Calculated properties

| formula | symmetry | case | method | remark | result |
|---|---|---|---|---|---|
| La5Y3O12 | I212121, No. 24 | - | r2SCAN | signs depend on the cell's orientation | Pockels coefficient (r41) 0.45 pm/V; Pockels coefficient (r52) 0.34 pm/V; Pockels coefficient (r63) 0.24 pm/V |
| AgRu2(P2O7)2 | P-1, No. 2 | - | r2SCAN | - | mean on site force constant (Ag) 51 N/m; mean on site force constant (Ru) 537 N/m; mean on site force constant (P) 909 N/m; mean on site force constant (O) 353 N/m |
| BiCuSF2 | Cmcm | electrons | HSE06 + spin-orbit coupling | - | Seebeck coefficient at 300 K (doping 1e+18 per cm³) -441 μV/K; Seebeck coefficient at 300 K (doping 1e+19 per cm³) -247 μV/K; Seebeck coefficient at 300 K (doping 1e+20 per cm³) -90 μV/K; Seebeck coefficient at 300 K (doping 1e+21 per cm³) -35 μV/K |
| Ag2FeAlO4 | P-3m1, No. 164 | - | r2SCAN+U | - | rms displacement along one axis at 0 K (Ag) 0.039 Å; rms displacement along one axis at 0 K (Fe) 0.039 Å; rms displacement along one axis at 0 K (Al) 0.044 Å; rms displacement along one axis at 0 K (O) 0.051 Å |
| CuCd2GaSe4 | I-42m, No. 121 | - | r2SCAN+rVV10 and r2SCAN | signs depend on the cell's orientation | piezoelectric strain coefficient (d14) -8.1 pC/N; piezoelectric strain coefficient (d36) -3.3 pC/N |
| Ca4Nb2O9 | P21/c, No. 14 | - | r2SCAN | - | rms displacement along one axis at 298 K (Ca) 0.086 Å; rms displacement along one axis at 298 K (Nb) 0.062 Å; rms displacement along one axis at 298 K (O) 0.088 Å |
| K2CdSb(SH)S3 | P-1, No. 2 | - | r2SCAN+rVV10 | without LO-TO splitting | highest zone-center phonon 2617 cm-1 |
| KLaS2 | R-3m | at 600 K | r2SCAN+rVV10 | - | lattice thermal conductivity within one 100 nm grain (a) 2.0 W/(m K); lattice thermal conductivity within one 100 nm grain (b) 2.0 W/(m K); lattice thermal conductivity within one 100 nm grain (c) 0.83 W/(m K) |
| Ag3(SeO4)F | P-43m, No. 215 | - | r2SCAN | - | electron Frohlich coupling 1.73; electron polaron binding 60 meV; electron polaron mass 0.47 m_e; hole Frohlich coupling 3.88; hole polaron binding 140 meV; hole polaron mass 4.2 m_e |
| BiMgO2F | P4mm, No. 99 | - | r2SCAN | - | electronic permittivity 3.80; ionic permittivity 16.6; refractive index 1.95; birefringence 0.278; reflectance below the gap 0.104; electronic polarisability 8.20 Å³ per formula unit |
| ordered Cd0.75Zn0.25O | Pmn21, No. 31 | hole carriers | r2SCAN + spin-orbit coupling | The undoped crystal's own electrons and holes change the coefficient by 10 μV/K or more up to 10¹⁸ per cm³ at 300 K, up to 10¹⁹ at 600 K and up to 10²⁰ at 900 K, and the second set's often at heavier doping and lower temperature too. Those values, of which some even have their sign reversed, hang on the gap, and on giving electrons and holes the same relaxation time. r2SCAN usually makes a gap too narrow. HSE06 gives these bands a gap of 1.29 eV | Seebeck coefficient at 300 K (doping 1e+18 per cm³) 561 μV/K; Seebeck coefficient at 300 K (doping 1e+19 per cm³) 416 μV/K; Seebeck coefficient at 300 K (doping 1e+20 per cm³) 234 μV/K; Seebeck coefficient at 300 K (doping 1e+21 per cm³) 92 μV/K |
| InSnSbSe | R3m, No. 160 | - | HSE06 + spin-orbit coupling | - | undoped conductivity over relaxation time (300 K) 12 ×10¹⁸ per Ω m s; undoped conductivity over relaxation time (600 K) 14 ×10¹⁸ per Ω m s; undoped conductivity over relaxation time (900 K) 16 ×10¹⁸ per Ω m s |